| compound | symmetry | functional | magnetic moment [μB/atom] |
|---|---|---|---|
| orthorhombic NbSn2 | Fddd | r2SCAN+rVV10 | 0.00 |